Computed values

| formula | symmetry | system | functional | remark | result | lab value |
|---|---|---|---|---|---|---|
| YInAlN3 | P3m1, no. 156 | - | GGA-PBEsol | - | heat of formation -0.84 eV/atom | - |
| Cd2ZnSe3 | P3m1, no. 156 | under biaxial strain of +1.5% in the (11-20) plane, other dimensions fixed | Stillinger-Weber (force field) | - | energy difference ΔE with respect to the unstrained lattice 4.793 meV per atom; direction-averaged in-plane stress σip (positive for tension) 1.933 GPa | - |
| MgCd3Zn3O7 | Cm | +0.8% uniaxial strain along [001] | GGA-PBE | - | longest center-to-vertex distance in the Zn coordination polyhedron 2.028 angstrom; average lateral strain -0.252 % | - |
| HfZr3O8 | Immm | - | SevenNet-l3i5 (machine-learned potential) | - | bulk modulus K 199 GPa | - |
| CdHgSe2 | P3m1, no. 156 | - | HSE06 | - | calculated band gap 0.60 eV | - |
| SrPbHfTiO6 | I-4, no. 82 | +1% biaxial strain parallel to (100) | MACE-MPA-0 (machine-learned potential) | - | mean atomic volume 13.4 Å³ per atom | - |
| KBiZr2O6 | Pmm2, no. 25 | uniaxially strained by +3.6% along [010], zero transverse strain | MACE-MPA-0 (machine-learned potential) | - | energy difference ΔE with respect to the unstrained lattice 11.22 meV per atom; uniaxial normal stress (compression negative) 6.178 GPa | - |
| α-AuTi3 | Pm-3m | - | revPBE | - | bulk modulus K 125 GPa | - |
| Y2CoAl8 | P4/mmm, no. 123 | 5 GPa | GGA-PBE | - | mean atomic volume 17.1 Å³ per atom | - |
| Hg3Sb | Pmmm | at 8 GPa | PBE+D3(BJ) | - | N(E) within ~0.2 eV of EF 0.430 states/eV per atom; Fermi velocity averaged over the Fermi surface 9.558 10⁵ m/s | - |
| InGaP2 | P3m1, no. 156 | - | PET-OMat-S (machine-learned potential) | - | mean atomic volume 23.6 Å³ per atom | - |
| Hg3In2S6 | P3m1, no. 156 | +1% uniaxial strain parallel to [11-20] | vdW-DF2 | - | mean atomic volume 28.6 Å³ per atom | - |
| Ag2CuSn | P3m1, no. 156 | - | BLYP | - | N(E) within ~0.2 eV of EF 0.358 states/eV per atom; Fermi velocity averaged over the Fermi surface 9.428 10⁵ m/s | - |
| MnTe | Fm-3m | +1.5% biaxial strain in the (111) plane, other dimensions held | GGA-PBEsol | not the ground state | DOS at EF 0.719 states/eV per atom; Fermi velocity averaged over the Fermi surface 5.218 10⁵ m/s; spin polarization near EF -32.07 %; largest single-site spin moment (m_max) 3.958 Bohr magnetons; energy difference ΔE with respect to the unstrained lattice 3.677 meV per atom; direction-averaged in-plane stress σip (positive for tension) 1.672 GPa | unstrained MnTe (NiAs type, P63/mmc): ordered moment = 5 μB (for Mn) |
| Hf3Zr2Se10 | P-3m1, no. 164 | +1% biaxial strain parallel to (0001) | PBE+D3(BJ) | without LO-TO splitting | top zone-centre optical mode 257 1/cm | - |
| NiHfO3 | R-3, no. 148 | - | GGA-PBE | - | G_Hill 65.19 GPa; Hill Young's modulus EH 172.2 GPa; elastic stiffness coefficient c11 272.4 GPa; elastic stiffness coefficient c12 156.0 GPa; elastic stiffness coefficient c13 97.71 GPa; elastic stiffness coefficient c33 218.9 GPa | - |